Calculated properties

With HSE06, we obtain for ZrGeTeSe3 in Cmc21 a calculated band gap of 1.3 eV.